Computed values

- Si (Fd-3m), ordered alloy with As on 1 of 16 Si sites, neutral Si15As cell of symmetry F-43m, in shear on (111) along [11-2], other stresses relaxed: r²SCAN strain normal to the plane (at 21% shear strain) 0.6 %, strain normal to the plane (at 24.5% shear strain) 0.5 %, strain normal to the plane (at 28% shear strain) 0.2 %, strain normal to the plane (at 31.5% shear strain) -0.1 %, strain normal to the plane (at 35% shear strain) -0.5 %, strain normal to the plane (at 36.7% shear strain) -0.7 %
- silicon carbide (SiC) (P6<sub>3</sub>mc), 4H polytype, in biaxial tension in (10-10), equal strains in the plane, free along its normal: r²SCAN strain normal to the plane (at 12% biaxial strain) -2.5 %, strain normal to the plane (at 14% biaxial strain) -2.8 %
- gallium oxide (Ga<sub>2</sub>O<sub>3</sub>) (C2/m), β-gallia-type structure, axes b < c < a, β = 104°, in shear on (100) along [010], other stresses relaxed: r²SCAN strain normal to the plane (at 1.4% shear strain) 0.0 %, strain normal to the plane (at 3.5% shear strain) 0.1 %, strain normal to the plane (at 7% shear strain) 0.3 %, strain normal to the plane (at 10.5% shear strain) 0.7 %, strain normal to the plane (at 12.2% shear strain) 1.0 %, strain normal to the plane (at 14% shear strain) 1.4 %
- molybdenum disilicide (MoSi<sub>2</sub>) (I4/mmm), C11b structure, in shear on (011) along [100], other stresses relaxed: r²SCAN strain normal to the plane (at 1.4% shear strain) 0.0 %, strain normal to the plane (at 3.5% shear strain) 0.1 %, strain normal to the plane (at 7% shear strain) 0.5 %, strain normal to the plane (at 10.5% shear strain) 1.0 %, strain normal to the plane (at 14% shear strain) 1.9 %